Calculated properties

[SevenNet-0 (machine-learned potential)] Ge2O3, S on the O site in a sheet, substituted fraction x = 1/18: substitution energy E_sub = 2.6 eV
[DFT-PBEsol] triclinic BiSc7Te2Se2 (No. 1), near pair (remark: doubtful: the cells may differ in a second way, such as a distortion that only some of them made, so their differences needn't come from the stated change): E_int of the pair (< 0 for attraction) = -0.745 eV